Si2N2O, N primary knock-on atom (PKA), sinoite lattice with c < b < a, 3-fold Si-coordinated site, cell size 200 atoms, temperature 0 K, [0.24 -0.08 -1] knock-on, 35° off the vector to a bonded neighbour, Si atom 1.4 Å ahead with a lateral offset of 1.0 Å, one simulation with 20.6 eV transferred to the struck atom / r2SCAN molecular dynamics / primary knock-on atom (PKA) kinetic energy Ek at a simulation time of 26.07 fs 2.29 eV / primary knock-on atom (PKA) kinetic energy Ek at a simulation time of 40.03 fs 1.15 eV / primary knock-on atom (PKA) kinetic energy Ek at a simulation time of 60.18 fs 0.19 eV / primary knock-on atom (PKA) kinetic energy Ek at a simulation time of 88.25 fs 0.41 eV / primary knock-on atom (PKA) kinetic energy Ek at a simulation time of 130.13 fs 0.12 eV / primary knock-on atom (PKA) kinetic energy Ek at a simulation time of 194.57 fs 0.14 eV
4H-SiC, (Cl(C)–H(i)) defect complex, at a hexagonal (h) C lattice site, total spin moment 0 μB in the 0 charge state and 1 μB in the -1 charge state / HSE06 hybrid DFT (remark: a lower electronic state was found; depends on the cell's size; such energies were too low in their lab check) / vertical photoionisation energy for electron release from charge state -1 0.74 eV / photon energy of vertical emission on hole capture at charge -1, if radiative 2.40 eV
HfSi2 (Cmcm), isolated [100] wire in vacuum, 0.58 nm in diameter,, 6 atoms/cell, cell formula Hf2Si4, 300 K, I ∥ wire axis / RPBE on rescaled r2SCAN geometries (remark: not checked against measurements) / Sharvin conductance 3.47 G₀ / area-normalized ballistic conductance 0.993 ×10¹⁵ S/m² / conductance per unit cross section relative to bulk in the ballistic limit 2.62 / fraction of bulk conductivity at the same constant scattering time 1.85 / relative contribution of the majority spin channel to the total ballistic conductance 43 %
reaction Ru(C6H6)(tmm)* → Ru(cyclo[CCHCHCHCHCH])(tmm)* + H* on Ru(0001) precovered with 7.5 NH per nm², 1.59 nm² cell, tmm: trimethylenemethane / RPBE//rev-vdW-DF2 (remark: the layer has a lower arrangement that the search missed; the barrier may be too high, as the path starts above the reactants' lowest state; any barrier to entering the layer is left out) / ETS relative to the gas-phase reactant 1.71 eV
(0001) face of hexagonal-phase La2O3 after hydroxylation, with OH at an areal density of 10.0 nm⁻², C atom (in CH3AlCl; bonded to 3 H and Al) of the adsorbed product of the step O-H* + AlMe2Cl → O-AlMeCl* + CH4, surface coverage 0.83 nm⁻² / PBEsol ΔSCF on r2SCAN+rVV10 geometries (remark: not checked against measurements; one of several forms of this termination; the surface is metastable, as it has a lower form; the product may have lower forms; a little less sure, as it converged slowly) / C 1s CLS (reference: C bonded to 3 H and Al in AlMe2Cl gas) -2.37 eV
β-Ga2O3 (C2/m), Ir on Ga's site, charge +1, spin 1/2, on the Ga site with 6 O at a mean 2.00 Å, about Cs symmetry, nucleus: Ga with 6 O at 1.91 to 2.14 Å, 3.13 Å from the atom with the most spin, mean of 2 alike / PBEsol on HSE06 geometries (remark: the isotropic part lacks core polarization) / Fermi contact term for ⁶⁹Ga 31.5 MHz / b(⁶⁹Ga) (axial hf term, A∥ = a + 2b) 1.33 MHz
cassiterite (SnO2), point defect Tc(Sn), most stable geometry for each charge state / r2SCAN meta-GGA (remark: the supercell may bias an open shell's anisotropy; not checked against measurements) / strain derivative of the defect formation energy, dE_f/dε, for biaxial tension in the (001) plane, q = +1, EF at the VBM 83 meV/% / dE^f/dε under [100] uniaxial tension, charge state +1, EF = EV 17 meV/%
Ir(acac)3 adsorbed on Ir(211) precovered with 5.5 O per nm², 1.82 nm² cell, acac: acetylacetonate / r2SCAN+rVV10//rev-vdW-DF2 (remark: the same calculation in rev-vdW-DF2 missed its lab check on clean surfaces; the layer rearranges into a higher form than its reference, and a lower one may exist; the search may have missed a lower arrangement of the layer) / energy of adsorption (negative = exothermic) -2.83 eV / change in adsorbate binding energy from the clean surface (positive = weakened, negative = strengthened) 1.16 eV
Ti on W's site in free-standing monolayer WSSe (Janus 2H) / HSE06 hybrid DFT / favoured charge state q for EF in the middle of the gap -1 e / most positive stable charge state 0.00 e / most negative stable charge state -2 e
a-HfO2 (6.7 OH/nm²), band of the O-H stretch of weakly hydrogen-bonded OH bonded to two Hf (the lower in wavenumber of 2 such; one mode per cell) at the reacting site before the step O-HfCl3* + H2O → O-HfCl2(OH)* + HCl (earlier: HfCl4 binds at O-H and loses Cl as HCl), 1.2 nm² supercell / r2SCAN+rVV10 (remark: such values missed their lab check in r2SCAN+rVV10; one small patch, and a learned potential made the glass; rough for a hydrogen-bonded group) / anharmonic wavenumber ν̃_anh (Morse approximation) 3469 cm⁻¹
non-crystalline In-Ga oxide of metal composition In:Ga = 1:1, O atom (neighbours Ga at 2.01 Å (which has 5 O), Ga at 2.02 Å (5 O), In at 2.22 Å (6 O), In at 2.25 Å (4 O); 4.38 Å from the defect) at an O vacancy holding one H (charge 0; as H on metal; the missing O was bonded to 1 In and 2 Ga; nearest metals In at 2.1 Å, Ga at 2.1 Å, Ga at 2.2 Å, Ga at 3.1 Å and In at 3.4 Å) / LAK on r2SCAN geometries (remark: not checked against measurements; a learned potential made the glass; this form is never the stable one in HSE06) / contact hyperfine parameter for O-17 -44.5 MHz / ¹⁷O hyperfine tensor eigenvalue closest to zero -34.3 MHz / intermediate-magnitude principal component of the oxygen-17 hyperfine interaction -34.6 MHz / principal value of A(¹⁷O) with the largest magnitude -64.7 MHz
barium-doped ZrO2, antipolar orthorhombic phase (Pbca), 6.25% of cation sites doped, 3.12% of oxygen sites vacant as compensation, in-plane lattice fixed to the polar phase's (111) plane at -2% biaxial strain, most stable orientation of this phase, one Zr30Ba2O62 special quasirandom structure / r2SCAN+rVV10 / volume per cation site 33.78 Å^3 / mean biaxial stress (tension positive) -5.6 GPa
zinc-blende AlP (F-43m), point defect Sb(Al), electrically neutral / HSE06 (partly with r2SCAN force constants) + T-matrix (remark: not checked against measurements; from a small supercell, whose images affect the defect strongly; rough, as an atom is too loosely held to be harmonic; the force constants are rough) / lowest resonance frequency of phonon scattering from scattering phase shifts, sharp and broad resonances alike 1.3 THz
alpha-Al2O3 (R-3c), N on O's site next to a vacancy of O, net spin 1 μB at charge +2 and 0 μB at charge +1, in a metastable form at charge +2 / HSE06 hybrid DFT (remark: such values missed their lab check) / PL FWHM (0 K, electron capture, initial charge +2) 0.79 eV
reaction Rh(MeCp)(chd)* + O* → Rh(MeCp)* + cyclo[CH(O)CHCH2CH2CHCH]* on Rh(100), chd: 1,3-cyclohexadiene / harmonic transition-state theory on r2SCAN+rVV10//rev-vdW-DF2 (remark: the same calculation in rev-vdW-DF2 missed its lab check on barriers; a ligand is bound by another atom than usual; an adsorbate's ring lies on the surface, and has nearly left its metal; the path may rise further; only an estimate, as no saddle converged) / common logarithm of the rate constant of the back reaction in s⁻¹ per site, at 300 °C and unit coverages -13.1
regular network Si-O bond near the interface of a-SiO2 with an a-HfO2 overlayer, 1.3 Å into the amorphous SiO2 from interface 1, total charge 0, reaction: among the atoms of Si-O + NH3, a step that breaks Hf-O, Hf-O, Si-O, Si-N and N-H and forms Si-N and O-H / RPBE + transition-state theory with a kT/h prefactor (remark: one path at one site in one model; a more direct path may be much lower; may include a change elsewhere in the stack; not checked against measurements) / log10(kf/s⁻¹) with zero-point energy correction at 125 °C -4.0 / log10(kf/s⁻¹) with zero-point energy correction at 400 °C 3.1 / log10 of the ZPE-corrected reverse rate constant in s⁻¹ at 125 °C 0.8 / log10 of the ZPE-corrected reverse rate constant in s⁻¹ at 400 °C 6.0
non-crystalline In-Ga oxide of metal composition In:Ga = 1:2, Ga atom (with a share of the trapped electrons; neighbours O at 1.82, 1.98 and 1.99 Å; nearest metal Ga at 2.42 Å; 1.44 Å from the defect) at an O vacancy (charge 0; the missing O was bonded to 3 Ga; nearest metals Ga at 1.4 Å, Ga at 1.6 Å, Ga at 2.3 Å, In at 3.2 Å and In at 3.7 Å) / r2SCAN meta-GGA (remark: a learned potential made the glass; includes a lasting rearrangement of the glass) / excess s-electron population in the atomic sphere over that of the same atom in the absence of the defect 0.10
rutile MgF2, point defect Au(Mg) / r2SCAN meta-GGA / nearest-neighbour Au–F distance, charge state 0 2.10 Å / off-center displacement of Au (charge state 0) 0.00 Å / nearest-neighbour Au–F distance, charge state -1 2.20 Å / off-center displacement of Au (charge state -1) 0.04 Å / nearest-neighbour Au–F distance, charge state -3 2.54 Å / off-center displacement of Au (charge state -3) 1.53 Å
diamond-cubic Ge (Fd-3m), C on Ge's site next to Si on Ge's site, at the measured lattice, charge 0, C3v symmetry / r2SCAN meta-GGA / Si–C bond length at the defect (64-site supercell, single k-point) 1.989 Å / total spin magnetic moment 0 μB
low quartz (SiO2), (Ge(Si)–Va(O)) defect complex, overall spin moment 0 μB when the defect charge is 0, 1 μB when it is -1 / HSE06 hybrid DFT (remark: the same atoms are lower as another defect; from an extrapolated curve; such barriers missed their lab check, and real ones can be far lower) / electron capture barrier Eb (classical, CCD, initial charge state q = 0) 0.18 eV / ΔEb for e⁻ capture (Marcus), initial charge state 0 0.16 eV
AlH(CH3)2 adsorbed on the CO-precovered (6.6 nm⁻²), Al/Co-terminated CoAl(110) surface, 0.91 nm² surface supercell / RPBE//rev-vdW-DF2 (remark: the same calculation in rev-vdW-DF2 missed its lab check on clean surfaces; an adsorbed state may be short-lived; it may split as it lands) / change in adsorbate binding energy from the clean surface (positive = weakened, negative = strengthened) 1.15 eV
Ti3AlC(001)/m-HfO2(001)/Ti3AlC(001) stack, Ti atom (bonded to 1 N at 2.08 Å, 1 O at 2.47 Å and 4 Al at 2.73 to 3.03 Å; bonded to the added N; in the electrode's outer plane) at N on C's site (2.1 Å into the electrode from the electrode's outer plane) in a stack / PBEsol ΔSCF on r2SCAN geometries (remark: atoms' shifts narrowly missed their lab check; one small model of the interface; the stack's own moments are left out) / change in the same atom's Ti 2p binding energy on introducing the defect -0.08 eV / Ti 2p chemical shift due to initial-state effects, relative to the same atom in the defect-free system -0.04 eV / final-state (screening) contribution to the Ti 2p binding energy shift relative to the same atom in the defect-free structure -0.04 eV
Si(100)-(2×1), with one NH2 and one H on each dimer, and every NH2 on the same side of the row, band of the Si-N stretch of NH2 bonded to Si (2 modes per cell) at the reacting site before the step N-H* + Hf(NEtMe)4 → N-Hf(NEtMe)3* + HNEtMe, 1.2 nm² cell / DFT (PBEsol) / d_avg of the bonds involved in the stretching mode 1.751 Å
fourth transition state in the aqueous oxidation of the Cd-S bond of Cd(OH)(H2O)2-SH (a cluster model of CdS) by Br2, 3 further explicit waters, etchant at 1 mol/L, multistep oxidation; at this point: Cd-O forms and Cd-S breaks / B3LYP-D4/C-PCM / interatomic distance r(Cd-S) for the bond to the departing group 3.195 Å / abs(ν_imag) 60 cm⁻¹ / d(Cd–O) of the forming bond 2.526 Å / angle between the forming bond and the leaving-group bond 65 °